Within r2SCAN with HSE06 band edges, vysotskite (PdS) (No. 84) (remark: only lower bounds) is found to have a p-type pinning level above the valence band edge of -0.63 eV and an n-type Fermi-level limit below the conduction band edge of -1.16 eV.
Within r2SCAN+rVV10 with HSE06 band edges, defect chalcopyrite ZnGa2Te4 (I-4) is found to have a p-type pinning level above the valence band edge of 0.33 eV and an n-type Fermi-level limit below the conduction band edge of 0.56 eV.
Within r2SCAN+rVV10 with HSE06 band edges, rock-salt PbSe is found to have a p-type pinning level above the valence band edge of -0.73 eV and an n-type Fermi-level limit below the conduction band edge of -0.26 eV.
Within r2SCAN with HSE06 band edges, cubic ScN is found to have a p-type pinning level above the valence band edge of -0.39 eV and an n-type Fermi-level limit below the conduction band edge of -2.50 eV.